1. Ti$_4$K$_2$O$_9$ [C2/m], +2.4% uniaxial strain along [010]: r2SCAN conduction-band effective mass 2.87 m₀
2. Ti$_6$Ge$_2$Si [P$\bar{6}$2m]: r2SCAN cell volume per atom 16.0 Å³ per atom
3. Ni$_2$PdCo$_3$ [P3m1]: r2SCAN (remark: doubtful: it includes the strain energy of another functional's geometry) formation energy 0.07 eV per atom
4. C$_4$H$_9$NO$_4$S [Pc]: MACE-MPA-0+D3(BJ) (machine-learned potential) formation energy -0.77 eV per atom